First-principles data

| crystal | space group | functional | formation energy [eV atom⁻¹] |
|---|---|---|---|
| Co2LiSi | Fm-3m | GGA-PBEsol | -0.46 |